Computed values

ordered Ge0.8Si0.2C (Cm), uniaxial strain ∥ [010]: +1.5%; DFT-r2SCAN; strain energy Es: 1.615 meV per atom; uniaxial tensile stress (negative in compression): 3.129 GPa